Simulation summary

PdP4 (P21/c) by PBEsol, quasi-harmonic to first order => mean linear thermal expansivity at 300 K calculated with the PBEsol functional 10.6 ×10⁻⁶ K⁻¹, DFT-PBEsol average linear TEC in the range 300–1000 K 11.5 ×10⁻⁶ K⁻¹, average Grüneisen parameter at 300 K (PBEsol) 1.41
shandite-type Pd3Pb2Se2 by PBEsol, quasi-harmonic to first order => mean linear thermal expansivity at 300 K calculated with the PBEsol functional 16.7 ×10⁻⁶ K⁻¹, DFT-PBEsol average linear TEC in the range 300–1000 K 16.7 ×10⁻⁶ K⁻¹, average Grüneisen parameter at 300 K (PBEsol) 1.73
rhombohedral HoHf3TaC5 (R3m) by PBEsol, quasi-harmonic to first order => mean linear thermal expansivity at 300 K calculated with the PBEsol functional 6.2 ×10⁻⁶ K⁻¹, DFT-PBEsol average linear TEC in the range 300–1000 K 7.2 ×10⁻⁶ K⁻¹, average Grüneisen parameter at 300 K (PBEsol) 1.71
cubic Th3Bi4 (I-43d) by PBEsol, quasi-harmonic to first order => mean linear thermal expansivity at 300 K calculated with the PBEsol functional 10.0 ×10⁻⁶ K⁻¹, DFT-PBEsol average linear TEC in the range 300–1000 K 10.1 ×10⁻⁶ K⁻¹, average Grüneisen parameter at 300 K (PBEsol) 1.76, PBEsol thermal pressure coefficient at 300 K 2.32 MPa/K